bare α-Al2O3 (1-102) substrate, C atom (bonded to H, N and C; one of 2 alike) of intact adsorbed pyridine, coverage 0.82 per nm² / HSE06 ΔSCF on r2SCAN+rVV10 geometries (remark: less sure, as electrons probably drifted into a level that the hole pulls down) / C 1s binding energy (referenced to the vacuum level of the adsorbate-free surface, calibrated to one measured line): 291.70 eV
pristine (-111) facet of m-HfO2, C atom (bonded to 3 H and N; C-N 1.46 Å) of intact adsorbed Zr(NMe2)4, coverage 0.76 per nm² / PBEsol ΔSCF on r2SCAN+rVV10 geometries (remark: its lab check passed, but had no case like this) / C 1s binding energy (referenced to the vacuum level of the adsorbate-free surface, calibrated to one measured line): 290.78 eV
pristine wurtzite ZnO(10-10), C atom (in C3H7O; bonded to 3 H and C; one of 2 alike) of the adsorbed product of the step Ti(OiPr)4 → Ti(OiPr)3* + OiPr*, coverage 0.75 per nm² / PBEsol ΔSCF on r2SCAN+rVV10 geometries (remark: its lab check passed, but had no case like this; the product may have lower forms) / C 1s binding energy (referenced to the vacuum level of the adsorbate-free surface, calibrated to one measured line): 289.81 eV
Ru(0001), with a quarter layer of O in hcp hollows (2×2), C atom (in C6H8Ru; bonded to H, 2 C and Ru; one of 4 alike) of reacted (benzene)(1,3-cyclohexadiene)ruthenium (split into C6H8Ru (on O and Ru) and C6H6 (with no bond to the surface)), coverage 0.99 per nm² / PBEsol ΔSCF on r2SCAN+rVV10 geometries (remark: its lab check passed, but had no case like this; other products may be lower) / C 1s core-level binding energy (CLBE, Fermi-level reference, aligned to one measured peak): 284.11 eV